According to DFT-r2SCAN, HfVIr6 in Fm-3m has an E_form of -0.69 eV per atom.
According to DFT-r2SCAN, Ta5VAu2 in P-4m2 has an E_form of -0.07 eV per atom.
According to DFT-r2SCAN, Sc2FeSi2 in Immm has an E_form of -0.66 eV per atom.
At the DFT (LDA) level, Pt6CrTa in P-6m2 (remark: doubtful: it includes the strain energy of another functional's geometry) shows an E_form of -0.41 eV per atom.